amorphous Ta₃N₅ network, reaction Ta-N + CH3OH → Ta-OCH3 + H-N of one molecule with one Ta-N bond, d(Ta–N) = 2.04 Å, chosen as typical, attacked TaN_6 site, leaving N coordinated by 4 Ta (99°, 112°, 127° to the bond), clean host, no molecule yet by r2SCAN+rVV10 (remark: a learned potential made the glass) → net Bader charge of the tantalum atom under attack 2.51 e, Bader effective charge of the departing N atom -1.64 e
amorphous Ta₂O₅ network, reaction Ta-O + CH3OH → Ta-OCH3 + H-O of one molecule with one Ta-O bond, at the transition state for one representative 2.11 Å Ta–O bond, attacked Ta coordinated by 6 O, leaving O by 3 Ta at 104° and 127° to that bond by r2SCAN+rVV10 (remark: a learned potential made the glass; other bonds change too; the attacked bond doesn't fully break) → net Bader charge of the tantalum atom under attack 2.89 e, Bader effective charge of the departing O atom -1.30 e, q_Bader(O of the molecule) -1.23 e, net atomic charge of the transferred H from Bader analysis 0.63 e